DFT results

As1 Ga3 P1 Sb1 in P3m1 by r2SCAN => computed bandgap energy 0.0 eV
Cs1 F6 Hg1 K1 in P3m1 by r2SCAN+rVV10 (remark: doubtful: it includes the strain energy of another functional's geometry) => E_f -2.0 eV/atom